{"formula": "O diffusion along the Σ7 (321)[-111] symmetric tilt grain boundary in bcc Mo", "xc": "PBEsol", "remark": "the same calculation in r2SCAN missed its lab check", "activation energy for diffusion along [-111] (including any defect formation energy) [eV]": 0.48, "activation energy for diffusion along [1-45] (including any defect formation energy) [eV]": 2.52}
{"formula": "GaF3 (bulk)", "sg": "R-3c", "case": "etch reaction GaF3(s) + 3 Hdmae(g) → Ga(dmae)3(g) + 3 HF(g) (dmae = 2-dimethylaminoethoxide)", "xc": "HSE06-D3(BJ)//r²SCAN+rVV10", "remark": "only r2SCAN+rVV10 has a lab check's verdict", "overall reaction energy per removed atom [eV]": 1.86}
{"formula": "(0001) face of hexagonal-phase La2O3 after hydroxylation, with OH at an areal density of 10.0 nm⁻²", "case": "C atom (in C7H12HfNO; bonded to H, 2 C and Hf; one of 5 alike) of the adsorbed product of the step O-Hf(C5H5)(NMe2)2* + H2O → O-Hf(C5H5)(NMe2)(OH)* + HNMe2 (earlier: HfCp(NMe2)3 binds at O-H and loses NMe2 as HNMe2), 0.83 nm⁻² coverage", "xc": "r²SCAN+rVV10", "remark": "one of several forms of this termination; the surface is metastable, as it has a lower form; the product may have lower forms", "C-H bond distance [Å]": 1.08, "C–C bond length [Å]": 1.41, "C-Hf bond distance [Å]": 2.61, "vertical distance above the highest heavy atom of the adsorbate-free surface [Å]": 2.7}
{"formula": "HCl-treated Si(110) (starting termination of one H per top Si, uptake of 0.8 HCl per nm²)", "case": "recoil ejection of SiCl from the surface, whole SiCl group kicked along the outward surface normal, 3 Si–Si bonds to the surface, group's Si atom 2.59 Å below the topmost atom, 1.25 nm² cell, 0 K", "xc": "r2SCAN", "remark": "Bader's method divides the host's own bonds unreliably", "pre-kick Bader charge of the kicked Si [e]": 0.57, "pre-recoil average Bader net charge of the silicon atoms bonded to it [e]": 0.48}
{"formula": "AlMo3", "sg": "Pm-3n", "case": "vacancy-assisted Y migration, on the Mo sublattice, in a pair with one Mo vacancy", "xc": "PBEsol on r²SCAN geometries", "remark": "not checked against measurements; activation energies built on it missed their lab check", "diffusion barrier along [010] [eV]": 4.57, "upper bound on the barrier to 3D long-range migration, E_m [eV]": 4.68, "highest transition-state energy among the impurity hops, referenced to the ground-state impurity–vacancy complex [eV]": 4.57}
{"formula": "hydrogen interstitial defect in a-In-Zn-O, In/Zn = 2/1", "case": "mean over 8 sites with 3 In around the hydroxyl's O, Fermi level at the conduction band minimum, against ½H2", "xc": "HSE06", "remark": "a learned potential made the glass; not checked against measurements", "formation energy in charge state +1 [eV]": -1.20}
{"formula": "a-SiO2 surface with an areal OH density of 4.1 × 10¹⁴ cm⁻²", "case": "reaction O-H* + O-As(NMe2)2* → (O)2As(NMe2)* + HNMe2 (later ligand exchange; following O-H* + As(NMe2)3 → O-As(NMe2)2* + HNMe2; the grafted As is bonded to one O of the surface), cell area 1.45 nm²", "xc": "HSE06-D3(BJ)//r²SCAN+rVV10", "remark": "not checked against measurements; one patch of a glass that a learned potential made", "reaction energy to the separated products [eV]": 0.57, "reaction energy to the bound products, pre-desorption [eV]": 0.33, "E_des of the gas-phase product [eV]": 0.25}
{"formula": "reaction Ru(C6H6)(tmm)* + O* → Ru(CH2C(CH)CH2)(C6H6)* + OH* on Ru(0001) precovered with 10.1 O per nm²", "case": "1.59 nm² cell, tmm: trimethylenemethane", "xc": "r²SCAN+rVV10//rev-vdW-DF2", "remark": "the same calculation in rev-vdW-DF2 missed its lab check on clean surfaces' barriers; the clean surface's cell may differ in width", "E_TS(covered) − E_TS(clean), both relative to the gas phase [eV]": 1.02}
{"formula": "wurtzite AlN", "case": "K_Al, net magnetization 0 μB (q = 0), 1 μB (q = -1)", "xc": "DD-r²SCAN", "remark": "the spin is unsure; may be a broken-symmetry spin state; such values missed their lab check", "free-to-bound emission linewidth at 0 K (electron capture in charge state 0) [eV]": 0.52, "emission FWHM at 0 K for hole capture in charge state -1 [eV]": 0.52}
{"formula": "ZrHfO4", "sg": "Pc", "case": "Si_Hf, net magnetization 1 μB (q = +1), 0 μB (q = 0)", "xc": "HISS", "remark": "it has rearranged away from the named sites; such values missed their lab check", "free-to-bound emission linewidth at 0 K (electron capture in charge state +1) [eV]": 0.59}
{"formula": "amorphous-phase TiO2", "case": "reaction Ti-O + CH3OH → Ti-OCH3 + H-O of one molecule with one Ti-O bond, one typical bond, r = 1.97 Å, θ(Ti–O–Ti) = 102°/145° to it, nearest neighbors of attacked Ti: 6 O, of leaving O: 3 Ti", "xc": "r²SCAN+rVV10", "remark": "a learned potential made the glass", "theoretical supercell bandgap at the Γ point prior to insertion of the molecule [eV]": 3.00, "theoretical supercell band gap at Γ with the unreacted molecule nearby [eV]": 2.85}
{"formula": "beta-Si3N4", "case": "Mg_Si–O_i pair, charge -1, spin 1/2, about Cs symmetry, nucleus: Mg with 4 N at 1.91 to 2.22 Å and 1 O at 2.25 Å, part of the defect, 2.25 Å from the atom with the most spin", "xc": "HSE06", "remark": "the isotropic part lacks core polarization", "magnesium-25 hyperfine interaction along the principal axis of weakest coupling [MHz]": 1.99, "intermediate-magnitude principal value of the ²⁵Mg hyperfine tensor [MHz]": 2.42, "principal value of A(²⁵Mg) with the greatest magnitude [MHz]": 2.59}
{"formula": "amorphous In-Ga oxide (In:Ga = 3:1)", "case": "O atom (bonded to 2 In and 1 Ga; 2.74 Å from the defect) at an O vacancy (charge +2; the missing O was bonded to 2 In and 1 Ga; nearest metals In at 2.3 Å, Ga at 2.3 Å, In at 2.4 Å, Ga at 3.2 Å and In at 3.4 Å)", "xc": "LAK on r²SCAN geometries", "remark": "such values missed their lab check; a learned potential made the glass; includes a lasting rearrangement of the glass", "¹⁷O quadrupolar coupling constant C_Q [MHz]": 5.60}
{"formula": "polar Pca2₁ phase of Hf0.5Zr0.5O2 with 12.5 cat.% Ce", "case": "Hf14Zr14Ce4O64 SQS supercell, one configuration, matched to the polar phase's (111) plane at -2% biaxial strain, own lowest-energy orientation", "xc": "LDA", "remark": "not checked against measurements", "pseudocubic lattice parameter, shortest axis [Å]": 5.031, "pseudocubic lattice parameter b_pc, with a_pc ≤ b_pc ≤ c_pc [Å]": 5.054, "longest pseudocubic lattice parameter [Å]": 5.177}
{"formula": "solution-phase oxidation by HO2⁻ of the Si–Si linkage in Si(SiH3)F2–SiH3 (a cluster mimicking silicon, with water as solvent)", "case": "reactants plus 6 explicit H2O, etchant conc. 1 M, multistep oxidative route", "xc": "ωB97M-V/SMD//B3LYP-D4", "remark": "this method missed its lab check", "complexation free energy at 25 °C (reactant complex minus separated reactants) [kJ/mol]": 10.7, "G(first intermediate, adduct) − G(separated reactants) at 25 °C [kJ/mol]": 6.9, "TS2 free energy referenced to the free reactants (H-transfer step, T = 25 °C) [kJ/mol]": 14.9, "Gibbs free energy change from the separated reactants to the second intermediate, an adduct, at 25 °C [kJ/mol]": -40.6, "ΔG_TS3 (relative to separated reactants, Si-O formation, Si-Si cleavage, O-O cleavage, H transfer, T = 25 °C) [kJ/mol]": -10.1, "G(product complex) − G(separated reactants) at 25 °C [kJ/mol]": -597.6}
{"formula": "NiSi", "sg": "Pnma", "case": "Br_i, Br on the Si site with the host atom pushed off it, p(HBr) = p(H2) = 1 bar, assuming no compound formation", "xc": "PBEsol on rescaled r²SCAN geometries", "remark": "not checked against measurements; the small cell strains the interstitial, raising its energy", "log10 of the bromine solubility (atoms per host atom) at 100 °C": -82.1, "log10 of the bromine solubility (atoms per host atom) at 400 °C": -47.8, "log10 of the bromine solubility (atoms per host atom) at 800 °C": -31.9}